DFT results

RbBiO3 (Cmcm); HSE06 hybrid DFT; calculated bandgap energy 1.99 eV
andalusite (Al₂SiO₅); HSE06 hybrid DFT; calculated bandgap energy 6.83 eV [lab value: band gap 9.2 eV (andalusite, 300 K, normal-incidence specular reflectance)]